the reaction 1/2 [RuCl2(CO)3]2(g) + 1/3 B2H6(g) → Ru(s) + 2/3 BCl3(g) + 3 CO(g) + H2(g) was studied in ωB97M(2) with measured sublimation enthalpies (remark: the same calculation in ωB97M-V missed its lab check), where its reaction enthalpy at 298 K equals 1.57 eV. the reaction MoCp(CO)2(NO)(g) + 2/3 CH3CH2OH(g) → Mo(s) + 5/6 CpH(g) + 1/6 CH2CHCCH(g) + 2/3 CH3CHO(g) + 3/2 CO2(g) + 2/3 HCN(g) + 1/6 N2(g) was studied in CCSD(T) with measured sublimation enthalpies, where its reaction enthalpy at 298 K equals -0.80 eV. the reaction Ir(EtCp)(cod)(g) + 9/2 CH3CH2OH(g) → Ir(s) + 9/2 CH3CHO(g) + 15/2 C2H4(g) (cod: 1,5-cyclooctadiene) was studied in ωB97M(2) with measured sublimation enthalpies (remark: the same calculation in ωB97M-V missed its lab check), where its reaction enthalpy at 298 K equals 6.78 eV. Within ωB97M-V with measured sublimation enthalpies, the reaction Rh(acac)(cod)(g) + 11 HCOOH(g) → Rh(s) + 24 CO(g) + 41/2 H2(g) (acac: acetylacetonate, cod: 1,5-cyclooctadiene) (remark: this method missed its lab check) is found to have a reaction enthalpy at 298 K of 19.44 eV.